First-principles data

## PbWO₄ (I4₁/a, No. 88), temperature: 300
Boltzmann equation in PET-MAD, on a structure that the potential relaxed and DFT didn't results
κ_C/(κ_P + κ_C) at 300 K (phonon BTE, ML potential): 26 %
four-phonon scattering fraction for heat-carrying phonons at 300 K (BTE, MLIP): 17 %
mean free path above which phonons carry half of the heat at 300 K (Boltzmann transport, machine-learned potential): 3.2 nm

## YNi2Si2 (I4/mmm)
r2SCAN meta-GGA results
transport spin polarization (negative if minority spins dominate): 0.0 %